First-principles data

Ta3Co8Al [C2/m], at 3 GPa
functional: LDA
near-Fermi-level density of states (DOS, window half-width ≈ 0.4 eV): 0.695 states/eV per atom

B4 Pb1 Zn1 [Pmmm]
functional: PBEsol
near-Fermi-level density of states (DOS, window half-width ≈ 0.2 eV): 0.250 states/eV per atom

zinc-blende boron phosphide [F-43m]
functional: PBEsol
εs: 9.4
expt.: static permittivity 11 (cubic, 298 K)

Mg4ZrN4 [P-43m]
functional: PBE
lowest Γ-point phonon frequency excluding acoustic modes (imaginary reported as negative): 205.1 cm^-1
mean clamped-ion dielectric constant: 5.841